Calculations on tetragonal Ba2S3 (space group I41md) with DFT-r2SCAN (remark: signs depend on the cell's orientation) yield a second-order nonlinear coefficient d33 of 22.4 pm/V and a second-order nonlinear coefficient d31 of 2.19 pm/V.